DFT results

Si3Ge5 in Cm by LDA (remark: doubtful: it includes the strain energy of another functional's geometry) → ΔH_mix from the P63/mmc end members Si and Ge 16.66 meV per atom